crystal & symmetry & case & theory & remark & result & experimental value \\
\hline
Lu2 Nb1 O8 Ta1 & #3 & - & SCAN & - & calculated smallest direct gap 4.111 eV & - \\
rhombohedral BaBiO3 & R-3 & - & GGA-PBEsol & doubtful: the gap is so narrow that the bands may be crossed or inverted & calculated smallest direct gap 1.000 eV & - \\
Ca1 S3 Sn1 & #63 & using the SrSnS₃ cell parameters & HSE & - & calculated smallest direct gap 1.256 eV & Ca1 S3 Sn1 (orthorhombic, Pnma): band gap 1.72 eV (film) \\
Ag1 Sc1 Se4 Zr1 & #74 & - & HSE & - & calculated smallest direct gap 0.975 eV; hole mass (harmonic mean over directions) 0.325 m_e & - \\